GaAs (F-43m), ordered alloy with Si on 1 of 8 As sites, neutral Ga8As7Si cell of symmetry F-43m / r2SCAN (remark: good to about 1 Å³) / solute-induced change in volume ΔV per atom of silicon, referenced to the pure matrix -1.6 Å^3